Computed values

diffusion Monte Carlo on cohesion (with LDA's fixed nodes, against r²SCAN) run on As1 F6 K1 in R-3 finished: ΔE_coh (DMC − DFT) = 0.07 eV/atom
diffusion Monte Carlo on cohesion (with LDA's fixed nodes, against r²SCAN) run on KPO3 in Pnma finished: ΔE_coh (DMC − DFT) = 0.03 eV/atom
diffusion Monte Carlo on cohesion (with LDA's fixed nodes, against r²SCAN) run on barium phosphide (BaP8) in P-1 finished: ΔE_coh (DMC − DFT) = -0.09 eV/atom